RhAl (space group Pm-3m), solute Ti atoms, rich limits set by the pure elements or spontaneous vacancies, ignoring other compounds; r2SCAN (remark: this method missed its lab check; this route is in doubt); equilibrium activation energy Q for diffusion via Rh vacancies in the Rh-rich limit, measured from its lowest-energy site 9.07 eV; Q (V_Rh mechanism, equilibrium, Al-rich, from the most stable site) 3.72 eV